Computed values

We ran HSE12s on a palladium substitutional on aluminum in Pt3Al [#140] (x_Pd = 12.5%) and found that its D(E) averaged from about 0.4 eV below to about 0.4 eV above E_F is 0.569 states/eV per atom.

We ran DFT-r2SCAN on a neutral magnesium vacancy defect in Mg2Pt3Pd8 [#2] (26-atom simulation cell) and found that its D(E) averaged from about 0.4 eV below to about 0.4 eV above E_F is 1.138 states/eV per atom.

When TiSe [#62] is calculated with TASK, the D(E) averaged from about 0.4 eV below to about 0.4 eV above E_F is 0.516 states/eV per atom.

When a neutral Mg-on-Ta antisite in Mg5Ta3N8 [R-3m] (32-atom cell) is calculated with DFT-PBEsol, the D(E) averaged from about 0.4 eV below to about 0.4 eV above E_F is 0.185 states/eV per atom.